PBE predicts that SrPbTi2O6 (Fm-3m) (remark: doubtful: the cell and its end members may not have kept one structure) has a mixing energy relative to SrTiO3 and PbTiO3 in the Pm-3m structure of -0.831 meV per atom.